We ran DFT-r2SCAN on Cu2InAlS2Se2 (space group P1) and found that its energy of formation is -0.73 eV per atom.
We ran DFT-PBEsol on KRbGd2Se2S2 (space group Pm) (superlattice period 2 + 2) and found that its energy of formation is -1.83 eV per atom.